Calculated properties

We ran GFN1-xTB (tight binding) on trigonal Be4CdSe5 (space group P3m1) and found that its B_0 is 73 GPa.
When orthorhombic ZrPdGe (space group Pnma) is calculated with r2SCAN meta-GGA, the B_0 is 160 GPa.
When tetragonal Ti5WRu4 (space group P4/mmm) (constrained to the V5WRu4 lattice) is calculated with GGA-PBEsol, the B_0 is 310 GPa.
When cubic Ir7Sn (space group Fm-3m) is calculated with PET-OMat-S (machine-learned potential), the B_0 is 301 GPa.
We ran PET-OMat-S (machine-learned potential) on monoclinic BaLaFeSnO6 (space group Pc) (constrained to the SrLaFeSnO6 lattice) and found that its B_0 is 170 GPa.
Experiment gives HgS (phase not stated) a bulk modulus of 68.6 GPa. When β-HgS (space group F-43m) is calculated with rev-vdW-DF2, the B_0 is 54 GPa.
We ran GGA-PBEsol on tetragonal MgTaOs2 (space group P4/mmm) and found that its B_0 is 215 GPa.
When rhombohedral MgTi3Ru4 (space group R-3m) is calculated with GGA-PBEsol, the B_0 is 207 GPa.
We ran GGA-PBEsol on Cs2LiRhF6 (space group P-3m1) and found that its B_0 is 27 GPa.
We ran PET-MAD-S 1.6 (machine-learned potential) on rhombohedral CaPdSnGe (space group R3m) and found that its B_0 is 61 GPa.
When cubic MnCo2Zn (space group Fm-3m) is calculated with PET-OMat-S (machine-learned potential), the B_0 is 169 GPa.
We ran PET-OMat-S (machine-learned potential) on orthorhombic TiAg6Al6 (space group Immm) and found that its B_0 is 86 GPa.
When CrPd12Zn3 (space group P4/mmm) is calculated with PET-OMat-S (machine-learned potential), the B_0 is 132 GPa.
When trigonal Na2BeSnP2 (space group P3m1) (constrained to the Na2BeGeP2 lattice) is calculated with GGA-PBEsol, the B_0 is 58 GPa.
When Y2TaNbPb2 (space group P-4m2) is calculated with r2SCAN meta-GGA, the B_0 is 95 GPa.
We ran SevenNet-l3i5 (machine-learned potential) on orthorhombic CoPdB2 (space group Pmc21) and found that its B_0 is 224 GPa.
When rhombohedral Sn3CuAg2 (space group R-3c) is calculated with GGA-PBEsol, the B_0 is 81 GPa.
When hexagonal RbBeP (space group P63/mmc) is calculated with MACE-MPA-0 (machine-learned potential), the B_0 is 44 GPa.
We ran GGA-PBEsol on rhombohedral TaNb2N3 (space group R32) and found that its B_0 is 346 GPa.
When orthorhombic Zr3Co4Ge2Si2 (space group Immm) is calculated with r2SCAN meta-GGA, the B_0 is 183 GPa.
When orthorhombic Sr2Co3O5 (space group Immm) is calculated with MACE-MPA-0 (machine-learned potential), the B_0 is 89 GPa.
We ran SevenNet-l3i5 (machine-learned potential) on orthorhombic CuHg2GaS4 (space group Ama2) and found that its B_0 is 60 GPa.
We ran r2SCAN meta-GGA on Fe13CoIr2 (space group P4/mmm) and found that its B_0 is 203 GPa.
When hexagonal LaFe2Ga (space group P63/mmc) is calculated with r2SCAN meta-GGA, the B_0 is 74 GPa.
When Sc2S2Te (space group P-3m1) is calculated with PET-OMat-S (machine-learned potential), the B_0 is 66 GPa.
When monoclinic Pt7In3 (space group C2/m) is calculated with SevenNet-0 (machine-learned potential), the B_0 is 180 GPa.
We ran HSE06 hybrid DFT on cubic TiRhCoZn (space group F-43m) and found that its B_0 is 205 GPa.
When Mn2Pd3Ge (space group P-3m1) (at 6 GPa) is calculated with r2SCAN meta-GGA, the B_0 is 177 GPa.
When cubic HfMo2Mn (space group F-43m) is calculated with PET-OMat-S (machine-learned potential), the B_0 is 192 GPa.
When Pd2PtCo5 (space group Cmmm) is calculated with EAM (force field), the B_0 is 202 GPa.
When tetragonal BaMg2LaCu (space group P4/mmm) is calculated with SevenNet-l3i5 (machine-learned potential), the B_0 is 27 GPa.
We ran HSE06 hybrid DFT on orthorhombic VRuCoPt (space group Pmmm) and found that its B_0 is 297 GPa.